clean TiN(100) surface, reaction pyrrole → C4H4N* + H* (by C-H scission, with the H going to the surface's N), in-plane cell area 1.16 nm²; r2SCAN+rVV10 (remark: its electronic state is in doubt); r(H–N) for the bond formed, product structure 1.04 Å